Computed values

With DFT (PBEsol), we obtain for interstitial oxygen in the asymmetric (2 -3 5)/(-1 0 -1) boundary with 104° misorientation in MnP-structured NiSi (stability rank 80 (of 156 sites, from the most stable down) by ML interatomic potential, 0.79 solute atoms per nm² of area) (remark: not checked against measurements; may depend on the cell's size) an energy change on segregation from the most stable site in bulk NiSi (negative for binding) of -0.39 eV. Calculations on the impurity-diffusion jump of one niobium atom into a neighboring gold vacancy in Au (gold) in Fm-3m (jump distance 2.92 Å, fractional displacement (0, 0.5, 0.5)) with DFT (PBEsol) (remark: not checked against measurements; sensitive to the k-points; not relaxed in its magnetic state; may depend on the cell's size) yield an energy barrier Eb of 1.36 eV. Calculations on a gain peak (mostly the rock of CH3 bonded to C) in the infrared difference spectrum (after less before, reacting groups only, field normal to the surface, 20 cm-1 line width) of the step O-H* + Hf(NEtMe)4 → O-Hf(NEtMe)3* + HNEtMe on alpha-cristobalite SiO2 (101) surface carrying 4.9 × 10¹⁴ single silanols/cm² (slab model with a cell area of 1.6 nm²) with r2SCAN+rVV10 (remark: not checked against measurements; the product may have lower forms) yield a ΔIIR gained per cell (equal-height single line) of 220 km/mol. With r2SCAN+rVV10//rev-vdW-DF2, we obtain for SiH3Br/Mo3Si(110) (Si-terminated) (remark: the same calculation in rev-vdW-DF2 missed its lab check; some starts fell apart, so it may be short-lived) a surface binding energy of the adsorbate, Eb (negative if bound) of -1.75 eV and a formation energy referenced to gas-phase SiH4, HBr and H2 of -2.52 eV. Calculations on a single Ag adatom on the Ag(100) surface with transition-state theory on r2SCAN+rVV10 (remark: this method missed its lab check on barriers) yield a surface-diffusion hop rate per path, lowest-barrier direction, 25 °C of 1700 s⁻¹, a surface-diffusion hop rate per path, lowest-barrier direction, 100 °C of 120000 s⁻¹, a surface-diffusion hop rate per path, lowest-barrier direction, 250 °C of 1.5e+07 s⁻¹ and a surface-diffusion hop rate per path, lowest-barrier direction, 400 °C of 2.2e+08 s⁻¹. With r2SCAN ΔSCF on r2SCAN+rVV10 geometries, we obtain for a surface Ru atom (bonded to 9 Ru, and to As of the adsorbate; 0.1 Å above the adsorbate-free surface's top heavy atom) beside intact adsorbed AsH3 on pristine Ru(0001) (0.99 nm⁻² coverage) (remark: its lab check passed, but had no case like this; at best metastable, as a reacted form is lower) a BE(Ru 3d5/2) relative to the Fermi edge with single-line experimental calibration of 279.73 eV, a binding energy offset of the ruthenium 3d5/2 photoemission peak from the substrate's own peak of -0.27 eV, a Ru 3d5/2 CLS in the initial-state approximation, relative to the substrate peak of -0.30 eV and a relaxation contribution to the Ru 3d5/2 chemical shift with respect to the substrate peak of 0.03 eV. Calculations on the band of the wag of NH2 bonded to Si (mixed with the Si-N stretch of NH2 bonded to Si; the higher in wavenumber of 2 such; one mode per cell) at the reacting site after the step N-H* + MoO2Cl2 → N-MoO2Cl* + HCl on Si(100)-(2×1), with one NH2 and one H on each dimer, and every NH2 on the same side of the row (1.2 nm² cell) with DFT (PBEsol) (remark: not checked against measurements; the product may have lower forms) yield an IR intensity per cell with the field normal to the surface of 16 km/mol. With RPBE//PBE0-D3(BJ), we obtain for the gas-phase reaction SiI3CH3 → SiI2CH3 + I a molar reaction enthalpy at 298 K of 247.2 kJ mol⁻¹. With PBEsol (partly with r2SCAN force constants) + T-matrix and Boltzmann transport, we obtain for a substitutional Fe impurity at the In site in ZnInGaO4 (IGZO) in R3m (modeled as ordered, net defect charge +2 e, 2S = 3, defects at 1 × 10²⁶ m⁻³, scattering by free carriers omitted) (remark: the same calculation in r2SCAN missed its lab check on dopants that give free carriers; the defect's scattering is probably a little low; leaves out scattering by the defect's spin or reorientation; the change in the bonds probably reaches beyond the atoms calculated; the real, disordered material conducts heat much less well) a mode-averaged phonon-defect scattering rate at ν = 0.5 THz of 0.068 ns⁻¹, a mode-averaged phonon-defect scattering rate at ν = 1 THz of 0.92 ns⁻¹, a mode-averaged phonon-defect scattering rate at ν = 1.5 THz of 4.7 ns⁻¹, a mode-averaged phonon-defect scattering rate at ν = 2 THz of 27 ns⁻¹, a mode-averaged phonon-defect scattering rate at ν = 3 THz of 50 ns⁻¹ and a mode-averaged phonon-defect scattering rate at ν = 4 THz of 92 ns⁻¹. With scalar-relativistic r2SCAN, we obtain for an isolated pair of neutral Cu and Ag atoms (lowest electronic state found, relative to the separate atoms) (remark: not checked against measurements) an interaction energy ΔE_int at 0.7 Å of 608.6 eV, an interaction energy ΔE_int at 0.8 Å of 364.9 eV, an interaction energy ΔE_int at 0.9 Å of 227.8 eV, an interaction energy ΔE_int at 1 Å of 144.3 eV, an interaction energy ΔE_int at 1.1 Å of 91.62 eV and an interaction energy ΔE_int at 1.2 Å of 57.84 eV. With LC-ωPBE-D3(BJ)/SMD//B3LYP-D4, we obtain for Si–N bond cleavage in Si(NH2)2F-NHSiH3 (silicon nitride cluster model) via acid hydrolysis with aqueous H3O⁺ (3 additional explicit water molecules, 1 M etchant, associative mechanism) (remark: this method missed its lab check; the change with temperature is unreliable; probably overstates the barrier, as another protonated group would leave first; ωB97M-V's Si-N barriers are far below those from measured etch rates) a common logarithm of the transition-state theory (TST) rate per bond per second in 1 molar etchant at 80 °C of 8.3 and a common logarithm of the transition-state theory (TST) rate per bond per second in 1 molar etchant at 160 °C of 8.1. Calculations on an In atom (bonded to 5 O; 3.59 Å from the defect) at an O vacancy holding one H (charge -1; as H on metal; the missing O was bonded to 1 In and 3 Zn; nearest metals Zn at 1.6 Å, Zn at 1.8 Å, In at 2.0 Å, Zn at 2.2 Å and Zn at 3.1 Å) in amorphous In-Ga-Zn oxide (In:Ga:Zn = 5:1:6) with LAK on r2SCAN geometries (remark: such values missed their lab check, which had only other elements; a learned potential made the glass; it may ionize in a larger cell; metals trap two of the electrons, and in HSE06 such forms are almost never as stable as charge +1) yield an indium-115 quadrupolar coupling C_Q of -208 MHz.